According to r2SCAN meta-GGA, Zr9S2 (I41/amd) has a G of 54 GPa and an E of 140 GPa.
At the r2SCAN meta-GGA level, D011 nickel trialuminide shows a G of 74 GPa and an E of 185 GPa. As measured, it has a Young's modulus of 143 GPa.
According to r²SCAN+rVV10, Sb4SiSe8 (F-43m) has a G of 6 GPa and an E of 18 GPa.
At the r2SCAN meta-GGA level, rosiaite-type strontium metaantimonate shows a G of 50 GPa and an E of 130 GPa.
According to r²SCAN+rVV10, TeBrCl (P2_1/c, no. 14) has a G of 9 GPa and an E of 22 GPa.
At the r²SCAN+rVV10 level, Al11O15N (Cm, no. 8) shows a G of 123 GPa and an E of 310 GPa.
At the r2SCAN meta-GGA level, CuZr3O (Cmcm, no. 63) shows a G of 69 GPa and an E of 180 GPa.
At the r²SCAN+rVV10 level, Sb2Si3O9 (P6_3/m, no. 176) shows a G of 43 GPa and an E of 101 GPa.